First-principles data

## monoclinic COZr<sub>2</sub> [#15]
r²SCAN results
absorption cross section per unit volume of a small sphere in water from 400 to 700 nm: 39 μm²/μm³
absorption cross section per unit volume of a small sphere in water from 700 to 1350 nm: 3.9 μm²/μm³